At the r²SCAN level, SrLa3SbSe4 (space group P21/m) shows a formation energy of -2.11 eV per atom. At the r²SCAN level, WNiCu2 (space group Pm) shows a formation energy of 0.03 eV per atom. At the r²SCAN+U level, Li₅Mn₂O₈ (space group Pm) shows a formation energy of -1.82 eV per atom. According to r²SCAN+U+rVV10, VAsO4F (space group Pmmn) has a formation energy of -1.94 eV per atom. At the r²SCAN+rVV10 level, CdSn2As2 (space group R-3m) shows a formation energy of -0.10 eV per atom. According to r²SCAN+U, Ru₃O₈ (space group P2₁/c) has a formation energy of -0.72 eV per atom. According to r²SCAN+rVV10, ZrMo2O7 (space group P21) has a formation energy of -2.59 eV per atom. At the HSE level, Co₃AlTiO₈ (space group R-3m) shows a formation energy of -1.96 eV per atom. According to r²SCAN, TiV4CrGa2 (space group P42/mcm) has a formation energy of -0.22 eV per atom. At the r²SCAN+rVV10 level, FeTa2Te6 (space group C2/m) (no spin) shows a formation energy of -0.21 eV per atom. According to r²SCAN, Lu₂MoO₅ (space group C2/m) has a formation energy of -3.20 eV per atom. According to HSE, MnFe₂IrO₆ (space group Ibca) has a formation energy of -1.49 eV per atom. According to r²SCAN, BeAlAsTe (space group R3m) has a formation energy of -0.53 eV per atom. According to r²SCAN, CuMgOF₂ (space group Pnnm) has a formation energy of -2.46 eV per atom. At the r²SCAN level, HfNi₃H (space group Pm-3m) shows a formation energy of -0.23 eV per atom. At the r²SCAN level, LaMn₂PN (space group Cmcm) shows a formation energy of -1.10 eV per atom. According to r²SCAN, BaCdO₂ (space group Fdd2) has a formation energy of -1.98 eV per atom. According to r²SCAN, Ni₅SiB₂ (space group I4/mcm) has a formation energy of -0.36 eV per atom. According to r²SCAN+rVV10, Pb₂F₃ (space group Pm) has a formation energy of -2.31 eV per atom. According to r²SCAN+rVV10, ScGaTe₂Se (space group Pnma) has a formation energy of -1.06 eV per atom. At the r²SCAN level, Ti₄Fe₃CoSb₄ (space group P-43m) shows a formation energy of -0.42 eV per atom. At the r²SCAN+rVV10 level, Hg₂PoS (space group I-42d) shows a formation energy of -0.09 eV per atom. At the LAK level, Mg₂ZnP₂ (space group P3m1) shows a formation energy of -0.61 eV per atom. According to r²SCAN+rVV10, Y2Sc2ZrP3 (space group Imm2) has a formation energy of -1.34 eV per atom. At the r²SCAN level, Fe₂Rh (space group P-3m1) shows a formation energy of -0.10 eV per atom. According to r²SCAN+rVV10, Ti₃AlP₄ (space group P6₃/mmc) has a formation energy of -0.97 eV per atom. At the r²SCAN+rVV10 level, SnWO₃ (space group P4/nmm) shows a formation energy of -1.66 eV per atom. At the r²SCAN level, Nb10V14GaSn7H2 (space group Pmmm) shows a formation energy of -0.17 eV per atom. At the r²SCAN level, VPO₅ (vanadyl phosphate) (space group P3m1) (no spin) shows a formation energy of -2.11 eV per atom. In experiments on VPO5 (phase not stated), the formation enthalpy is -1658.5 kJ/mol (298 K). According to r²SCAN, Cu2Ga3 (space group P4/mmm) has a formation energy of -0.04 eV per atom. According to r²SCAN+rVV10, Fe₂SiO₃Se (space group I4/mmm) has a formation energy of -1.72 eV per atom. At the r²SCAN level, ZnGaN₂ (space group P-3m1) shows a formation energy of -0.22 eV per atom.